Calculated properties

At the RPBE level, a (001)-oriented surface of Pt10Au3Zn9 in C2/m shows an adsorption energy of atomic hydrogen at the GGA-RPBE level of -0.20 eV, an adsorption energy of atomic sulfur at the GGA-RPBE level of -0.38 eV and a ΔE_H* − ΔE_S* (RPBE) of 0.19 eV. At the RPBE level, a (0001)-oriented surface of CoTa3Se6 in P6322 (slab: large) shows an adsorption energy of atomic hydrogen at the GGA-RPBE level of 0.18 eV, a RPBE-calculated adsorption energy E_ads for OH of -0.36 eV and a RPBE adsorption energy of H relative to that of OH of 0.54 eV. According to RPBE, a (001)-oriented surface of CrPt4Ga2 in Pnma has an adsorption energy of atomic hydrogen at the GGA-RPBE level of -0.22 eV, a RPBE-calculated adsorption energy E_ads for OH of 0.44 eV and a RPBE adsorption energy of H relative to that of OH of -0.66 eV. According to RPBE, a (100)-oriented surface of Cu4Al3Te7 in Cmc21 has an adsorption energy of atomic hydrogen at the GGA-RPBE level of 0.16 eV, a RPBE-calculated adsorption energy E_ads for CO of -0.42 eV and a RPBE adsorption energy of H relative to that of CO of 0.58 eV. According to RPBE, a (0001)-oriented surface of WPd2Ag in P63/mmc has an adsorption energy of atomic hydrogen at the GGA-RPBE level of 0.16 eV. According to RPBE, a (001)-oriented surface of MnIr4 in P21/c has an adsorption energy of atomic hydrogen at the GGA-RPBE level of -0.21 eV, a RPBE-calculated adsorption energy E_ads for CO of -1.63 eV and a RPBE adsorption energy of H relative to that of CO of 1.42 eV. At the RPBE level, a (111)-oriented surface of PdAg7 in Fm-3m shows an adsorption energy of atomic hydrogen at the GGA-RPBE level of -0.04 eV. According to RPBE, a (10-13)-oriented surface of Ni4BiSb3 in P-6m2 (slab: large) has an adsorption energy of atomic hydrogen at the GGA-RPBE level of 0.09 eV, an adsorption energy of atomic sulfur at the GGA-RPBE level of -0.77 eV and a ΔE_H* − ΔE_S* (RPBE) of 0.87 eV.